## a-Ga-Zn-O (cation ratio Ga:Zn = 1:2), Zn atom (bonded to 4 O; 3.32 Å from the defect) at an O vacancy (charge +2; the missing O was bonded to 4 Zn; nearest metals Zn at 1.9 Å, Zn at 2.1 Å, Zn at 2.4 Å, Zn at 3.0 Å and Zn at 3.3 Å)
LAK on r2SCAN geometries results
remark: such values missed their lab check; a learned potential made the glass
quadrupole coupling C_Q of ⁶⁷Zn: -19.0 MHz

## sixth intermediate in the aqueous cleavage of the Si-N bond of Si(NH2)3-N(SiH3)2 (a cluster model of silicon nitride) by HF with H3PO4, 3 further explicit waters, etchant at 1 mol/L, its parts already together, associative path; at this point: adduct
B3LYP-D4/C-PCM results
Si-N distance (bond to the leaving group): 1.814 Å

## N2O adsorbed on Rh(111) precovered with 2.5 Me-amd per nm², 1.57 nm² cell, Me-amd: N,N'-dimethylacetamidinate
rev-vdW-DF2 results
remark: this method missed its lab check on clean surfaces
adsorption energy (negative if bound): -0.89 eV

## clean GaN(10-10), surface Ga atom (bonded to 3 N, and to O of the adsorbate; level with the adsorbate-free surface's top heavy atom; Ga-N 1.87 to 1.95 Å, Ga-adsorbate O 2.16 Å) beside intact adsorbed CO2, θ = 1.01 nm⁻²
HSE06 ΔSCF on r2SCAN+rVV10 geometries results
remark: its lab check passed, but had no case like this
core-level Ga 2p3/2 binding-energy shift (relative to the substrate's own line): 0.62 eV

## α-phase Al2O3(0001) surface after hydroxylation, with an areal density of bridging OH of 15.3 nm⁻², reaction O-H* + FeCp2 → O-Fe(C5H5)* + CpH (first ligand exchange), 1.37 nm² supercell
ωB97M-V//r2SCAN+rVV10 results
remark: not checked against measurements
adsorption energy before reaction (negative if bound): -0.82 eV

## rutile TiO2, titanium-site molybdenum, charge -1, spin 3/2, about D2h symmetry, nucleus: Mo with 6 O at 2.05 to 2.06 Å, part of the defect and with the most spin
DD-PBE0 on HSE06 geometries results
remark: not checked against measurements
quadrupole coupling eQVzz/h of ⁹⁵Mo: -1.93 MHz

## In2O3(001) (bixbyite, Ia-3) with an amorphous Al2O3 overlayer, O atom (bonded to 1 H at 0.98 Å and 3 In at 2.27 to 2.30 Å; bonded to the added H; 2.8 Å into the bixbyite In2O3 from the interface) at Hf on In's site with added H (charge +2; 3.6 Å into the bixbyite In2O3 from the interface) in a stack
HSE06 ΔSCF results
remark: atoms' shifts narrowly missed their lab check; one small model of the interface
core-level O 1s binding-energy shift (relative to the mean line inside the bixbyite In2O3 without the defect): 2.60 eV

## O dangling bond (backed by one Si) with added H near the interface of amorphous SiO2 on monolayer MoS2, distance from interface 2 into the amorphous SiO2: 3.4 Å
r2SCAN+rVV10 results
remark: one site in one model; shallow levels aren't counted; a lower structure may be missing
stable charge across the gap of monolayer MoS2: 0.00 e

## adsorbed PH3 on Si(111):OH with every surface Si site bearing one OH, intact molecule, surface coverage 0.87 nm^-2
r2SCAN+rVV10 results
remark: an idealized termination
shortest nonbonded distance from adsorbate P to surface H: 2.34 Å
largest change in P-H bond length on adsorption: -0.011 Å

## LiF(100) surface, ligand transfer F* + PCl3 → Cl* + PFCl2, which hands Cl to a top Li atom (originally bonded to 5 F), 1.18 nm² supercell
HSE06-D3(BJ)//r2SCAN+rVV10 results
remark: not checked against measurements; the product has a lower form
reaction energy (from the separated reactants to the separated products): 1.55 eV

## saturated AlN(10-10) with one Al–OH bond per topmost Al and one N–H bond per topmost N, band of the O-H stretch of hydrogen-bonded OH bonded to Al and Hf (one mode per cell) at the reacting site after the step O-H* + Hf(NMe2)4 → O-Hf(NMe2)3* + HNMe2, 0.9 nm² surface cell
GGA-PBEsol results
remark: the product may have lower forms
mean length of the stretching bonds: 0.992 Å

## InGaZnO4 (amorphous, 6.9 surface OH per nm²), C atom (in C3H7AlO; bonded to 3 H and C; one of 2 alike) of the adsorbed product of the step O-H* + O-AlMe(OiPr)* → (O)2Al(OiPr)* + CH4 (earlier: AlMe2(OiPr) monomer binds at O-H and loses Me as CH4), θ = 0.86 nm⁻²
r2SCAN ΔSCF on r2SCAN+rVV10 geometries results
remark: its lab check passed, but had no case like this; one small patch, and a learned potential made the glass; the surface is metastable, as it has a lower form; the product may have lower forms
core-level C 1s binding energy (from the vacuum level of the adsorbate-free surface, calibrated to one measured line): 289.67 eV